Simulation summary

RaSiO3 [C2/c], N on O's site by r2SCAN, against HSE06's band edges -> defect's donor level, below the conduction-band bottom 5.44 eV, defect's acceptor level, above the valence-band top 2.37 eV, depth of N's deepest level 2.37 eV
MgCuAgSiTe₄ [I4̄], H interstitial by r2SCAN, against HSE06's band edges -> defect's donor level, below the conduction-band bottom 0.87 eV, defect's acceptor level, above the valence-band top 0.60 eV, defect's deepest level, from the nearer band edge 0.60 eV, formation energy of interstitial H⁺ at the valence-band top 1.18 eV
TmLaO₂Te [I4mm], H interstitial by r2SCAN, against HSE06's band edges (remark: 4f levels left out) -> defect's donor level, below the conduction-band bottom 1.39 eV, defect's acceptor level, above the valence-band top 0.76 eV, defect's deepest level, from the nearer band edge 0.76 eV
GaSbO₃ [R3̄], substitutional N on the O site by r2SCAN+rVV10, against HSE06's band edges -> defect's donor level, below the conduction-band bottom 3.73 eV, defect's acceptor level, above the valence-band top 1.63 eV, depth of N's deepest level 1.63 eV
ordered Ga₀.₅Al₀.₅Sb [I4̄2d], H interstitial by r2SCAN+rVV10, against HSE06's band edges -> defect's donor level, below the conduction-band bottom 1.03 eV, defect's acceptor level, above the valence-band top 0.39 eV, defect's deepest level, from the nearer band edge 0.39 eV, formation energy of interstitial H⁺ at the valence-band top 1.51 eV
strontium bismuth vanadium oxide (Sr₂BiVO₆) [Cmc2₁], H interstitial by r2SCAN, against HSE06's band edges -> defect's donor level, below the conduction-band bottom 1.26 eV, defect's deepest level, from the nearer band edge 1.26 eV, defect's acceptor level, above the valence-band top 2.93 eV, formation energy of interstitial H⁺ at the valence-band top, from H2 gas -1.18 eV
Ag₂SiTe₃ [Cmc2₁], H interstitial by r2SCAN, against HSE06's band edges -> defect's donor level, below the conduction-band bottom 0.94 eV, defect's acceptor level, above the valence-band top 0.31 eV, defect's deepest level, from the nearer band edge 0.31 eV, formation energy of interstitial H⁺ at the valence-band top 1.05 eV
cerussite (PbCO3) [Pnma], N on O's site by r2SCAN, against HSE06's band edges -> defect's donor level, below the conduction-band bottom 3.72 eV, defect's acceptor level, above the valence-band top 1.78 eV, defect's deepest level, from the nearer band edge 1.78 eV
MgHfN2 [I41/amd], interstitial H by a hydrogen-like model (on r2SCAN's band mass) (remark: a hydrogen-like estimate) -> defect's donor level, below the conduction-band bottom 0.00 eV, defect's deepest level, from the nearer band edge 0.00 eV
Al₂LiAsS₂ [I4̄m2], substitutional Ge on the As site by r2SCAN+rVV10, against HSE06's band edges -> defect's donor level, below the conduction-band bottom 2.24 eV, defect's acceptor level, above the valence-band top 1.27 eV, defect's deepest level, from the nearer band edge 1.27 eV, peak of the defect's emission 1.10 eV, defect's classical barrier to capture 0.71 eV
Te₂S [C2], H interstitial by r2SCAN+rVV10, against HSE06's band edges -> defect's donor level, below the conduction-band bottom 0.27 eV, defect's acceptor level, above the valence-band top 0.94 eV, defect's deepest level, from the nearer band edge 0.27 eV, formation energy of interstitial H⁺ at the valence-band top 0.65 eV
thallium strontium oxide (Tl₂SrO₄) [Pnma], vacancy on the O sublattice by a hydrogen-like model (on r2SCAN's band mass) (remark: a hydrogen-like estimate) -> defect's donor level, below the conduction-band bottom 0.01 eV, defect's deepest level, from the nearer band edge 0.02 eV
Sc₂CaTeO₇ [Cmcm], Ar interstitial by r2SCAN, against HSE06's band edges -> defect's donor level, below the conduction-band bottom 2.30 eV, defect's acceptor level, above the valence-band top 3.31 eV, defect's deepest level, from the nearer band edge 1.62 eV
yttrium magnesium scandium oxide (YMgScO₄) [Pnma], K interstitial by a hydrogen-like model (on r2SCAN's band mass) (remark: a hydrogen-like estimate) -> defect's donor level, below the conduction-band bottom 0.03 eV, defect's deepest level, from the nearer band edge 0.03 eV
RhSiSe [P2₁/c], H interstitial by r2SCAN, against HSE06's band edges -> defect's donor level, below the conduction-band bottom 0.19 eV, defect's acceptor level, above the valence-band top 0.92 eV, defect's deepest level, from the nearer band edge 0.19 eV, formation energy of interstitial H⁺ at the valence-band top 0.89 eV
Be₂PoTe [I4̄2d], H interstitial by r2SCAN, against HSE06's band edges -> defect's donor level, below the conduction-band bottom 1.83 eV, defect's deepest level, from the nearer band edge 0.54 eV, defect's acceptor level, above the valence-band top 0.54 eV, formation energy of interstitial H⁺ at the valence-band top 1.63 eV
lutetium yttrium aluminum oxide (LuYAl₂O₆) [Pmc2₁], Cu interstitial by r2SCAN, against HSE06's band edges -> defect's donor level, below the conduction-band bottom 1.74 eV, defect's acceptor level, above the valence-band top 6.16 eV, defect's deepest level, from the nearer band edge 2.01 eV
CsCl-type CsI [Pm3̄m], substitutional Te on the I site by r2SCAN+rVV10, against HSE06's band edges -> defect's donor level, below the conduction-band bottom 3.94 eV, dopant acceptor level above the valence-band top 2.12 eV, defect's deepest level, from the nearer band edge 2.12 eV
B3 BeTe, H interstitial by r2SCAN+rVV10, against HSE06's band edges -> defect's donor level, below the conduction-band bottom 1.81 eV, defect's acceptor level, above the valence-band top 0.86 eV, defect's deepest level, from the nearer band edge 0.86 eV, formation energy of interstitial H⁺ at the valence-band top 1.56 eV
Al₁₆P₈I₁₃Br₁₁ [P1], substitutional Te on the I site by r2SCAN, against HSE06's band edges -> defect's donor level, below the conduction-band bottom 2.75 eV, defect's acceptor level, above the valence-band top 1.08 eV, defect's deepest level, from the nearer band edge 1.08 eV, peak energy of the acceptor's emission 1.58 eV, defect's classical barrier to capture 1.60 eV
B24SbAs23 [P31m], interstitial H by r2SCAN+rVV10, against HSE06's band edges -> defect's donor level, below the conduction-band bottom 1.50 eV, defect's acceptor level, above the valence-band top 0.62 eV, defect's deepest level, from the nearer band edge 0.62 eV, formation energy of interstitial H⁺ at the valence-band top 2.59 eV
PtGe₂O₆ [Pbcn], Cu interstitial by r2SCAN, against HSE06's band edges -> defect's donor level, below the conduction-band bottom 0.60 eV, defect's deepest level, from the nearer band edge 1.53 eV
strontium tin selenide (Sr₂SnSe₃) [C2/c], H interstitial by r2SCAN, against HSE06's band edges -> defect's donor level, below the conduction-band bottom 1.39 eV, defect's acceptor level, above the valence-band top 0.90 eV, defect's deepest level, from the nearer band edge 0.90 eV, formation energy of interstitial H⁺ at the valence-band top 0.76 eV
Al₂PI₂Br [I4̄2d], substitutional Te on the I site by r2SCAN, against HSE06's band edges -> defect's donor level, below the conduction-band bottom 2.90 eV, defect's acceptor level, above the valence-band top 1.26 eV, defect's deepest level, from the nearer band edge 1.26 eV, peak energy of the acceptor's emission 1.49 eV, defect's classical barrier to capture 1.22 eV